{"formula": "8-layer MoSe2 nanosheet with atomic planes ordered AbA BcB CaC AbA BcB CaC AbA BcB from bottom to top", "case": "sites lettered from the bottom, anions in capitals", "xc": "rev-vdW-DF2", "remark": "not checked against measurements; sensitive to the choice of valence shells", "interlayer binding energy (per interface) [meV/Å²]": 22.61}
{"formula": "In2S3 bilayer (α-In2Se3 type) with the upper layer fourfold side up on the lower layer fourfold side down, sliding from AbBcA BaCcB to AbBcA CbAaC", "case": "at -2% biaxial strain, sites lettered from the bottom, anions in capitals", "xc": "optB86b-vdW", "remark": "not checked against measurements; a layer's own planes slip at some shifts, so it may keep its form only by symmetry; this method probably binds layers somewhat too strongly", "interlayer binding energy [meV/Å²]": 19.89}
{"formula": "single GaSe sheet placed on a single polar sheet of CuBiP2Se6", "case": "√3×√3 on 1×1 cells, rotated by 30°, the polar layer strained to fit, the polar layer's dipole towards GaSe, which lies on its side with the Cu", "xc": "optB86b-vdW", "remark": "not checked against measurements; sensitive to the choice of valence shells", "interlayer binding energy [meV/Å²]": 19.87, "interlayer spacing between the facing atomic planes [Å]": 3.170}
{"formula": "SnSSe (S-Sn-Se from the bottom) on ZrS2 bilayer sliding from AbC AcB to AbC BaC stacking", "case": "sites lettered from the bottom, anions in capitals, strained to a common lattice", "xc": "optB86b-vdW", "remark": "not checked against measurements; sensitive to the choice of valence shells", "interlayer binding energy (in AbC AcB stacking) [meV/Å²]": 20.61, "sliding barrier (out of AbC AcB stacking) [meV per unit cell]": 19.86, "sliding barrier per area (out of AbC AcB stacking) [meV/Å²]": 1.675, "sliding barrier (out of AbC BaC stacking) [meV per unit cell]": 9.53, "peak interlayer shear stress (out of AbC AcB stacking) [MPa]": 364}
{"formula": "parallel bilayer of CdI2-type ZnCl2 on PtS2 sliding from AbC AbC to AbC BcA stacking", "case": "sites lettered from the bottom, anions in capitals, strained to a common lattice", "xc": "DFT (LDA)", "remark": "not checked against measurements; the LDA lacks long-range dispersion", "interlayer binding energy (in AbC BcA stacking) [meV/Å²]": 8.40}
{"formula": "bilayer of MoSiGeN4 (N-Si-N-Mo-N-Ge-N from the bottom) on MoSi2N4 sliding from AbBcBbA BcCaCcB to AbBcBbA CaAbAaC stacking", "case": "sites lettered from the bottom, anions in capitals, strained to a common lattice", "xc": "optB86b-vdW", "remark": "not checked against measurements; this method probably binds layers somewhat too strongly", "interlayer binding energy (in AbBcBbA BcCaCcB stacking) [meV/Å²]": 26.81, "sliding barrier (out of AbBcBbA BcCaCcB stacking) [meV per unit cell]": 12.43, "sliding barrier per area (out of AbBcBbA BcCaCcB stacking) [meV/Å²]": 1.675, "sliding barrier (out of AbBcBbA CaAbAaC stacking) [meV per unit cell]": 12.40}